Calculated properties

Compound & Symmetry & System & Method & Remark & E$_{vac}$ − E$_{VBM}$ [eV] \\
\hline
cubic Cs2NaAlF6 & Fm-3m & (110) surface, 6.1 Å film & PBEsol+D3 & - & 6.60 \\
silver antimony disulfide (AgSbS$_{2}$) & Pnma & (100)-oriented surface, d$_{slab}$ = 15.4 Å & DFT (PBEsol) & - & 5.46 \\
(100)-oriented Mg$_{3}$SnSe$_{4}$ surface & I$\bar{4}$2m & d$_{slab}$ = 6.1 Å & HSE06 hybrid DFT & - & 5.75 \\
ordered W$_{0.5}$Mo$_{0.5}$TeS$_{0.5}$Se$_{0.5}$ & - & ultrathin sheet & PBE0@PBE & doubtful & 5.59 \\
(110)-oriented BaScAgS$_{2}$Se surface & Cmcm & d$_{slab}$ = 3.8 Å & r2SCAN meta-GGA & - & 4.60 \\
(100)-oriented CsTlCu$_{2}$Cl$_{4}$ surface & I222 & d$_{slab}$ = 14.7 Å & DFT-LDA & - & 5.71 \\
(001)-oriented ordered Sr$_{0.8}$Ca$_{0.2}$O surface & I4/m & d$_{slab}$ = 5.1 Å & N12-SX & - & 4.11 \\
(010)-oriented ordered CdS$_{0.2}$Te$_{0.8}$ surface & Cm & d$_{slab}$ = 9.0 Å & DFT-LDA & - & 5.60 \\
(110)-oriented Al$_{2}$AsBi surface & I$\bar{4}$2d & d$_{slab}$ = 8.5 Å & DFT-LDA & - & 4.98 \\
AISe (AgInSe$_{2}$) & - & slab cut parallel to the (11$\bar{2}$0) plane, ~9 Å thick, indexed on the ordered crystal's axes, outermost Se replaced by Te & DFT-LDA & - & 5.35 \\
(100)-oriented KPbF$_{2}$Br surface & Cmcm & d$_{slab}$ = 11.9 Å & HSE06 hybrid DFT & - & 6.98 \\
(001)-oriented LaO$_{3}$ surface & Cmcm & d$_{slab}$ = 4.2 Å & r2SCAN meta-GGA & - & 4.90 \\
SrSO3 & P21/m & (010) surface, 10.5 Å film & rVV10 & - & 5.94 \\
TaO$_{2}$I & Cmcm & ultrathin sheet, 1 ML & TASK & - & 5.83 \\
(11$\bar{2}$0)-oriented AlBN$_{2}$ surface & R3m & d$_{slab}$ = 8.5 Å & r2SCAN meta-GGA & - & 5.21 \\
Hf2Zr2SnS10 & C2/m & sheet, 1 layer & DFT-LDA & - & 6.55 \\